DFT results

ScAu2 [I4/mmm], (001) surface, 17.6 Å film by WC -> work function 4.49 eV
HfZrS4 [C2/m], sheet, 1 layer by PBE+rVV10L -> electron affinity 5.29 eV
ordered W₀.₅Mo₀.₅S₂ [P-6m2] by GFN1-xTB (tight binding) (remark: doubtful: it relaxed to a cell whose proportions differ from the given one's by over 8%) -> bulk modulus 59 GPa
(100)-oriented Ba₄In₂S₅Te₂ surface [P4/mbm], slab thickness = 8.5 Å by PBE0@PBE -> computed band gap 3.66 eV
4H-silver [P6₃/mmc] by AM05 (remark: doubtful) -> density of states within about 0.4 eV of the Fermi level 0.266 states/eV per atom
(010)-oriented ordered W₀.₅Mo₀.₅Si₂ surface [Cmmm], slab thickness = 7.8 Å by DFT (PBEsol) -> work function 4.47 eV
MgCdZn₂O₄ [P3m1], neutral vacancy on the Mg sublattice (VMg), supercell of 32 atoms by revPBE (remark: doubtful: the moment doesn't fit the electron count, so bands are partly filled on this k-mesh) -> net spin moment of the cell 1.823 μB, largest spin moment on one atom 0.356 μB
CoNi2S4 [I41/amd], neutral S vacancy, 28-atom cell, from the pure elements by DFT (r2SCAN) (remark: doubtful: it includes the strain energy of another functional's geometry) -> defect formation energy 2.16 eV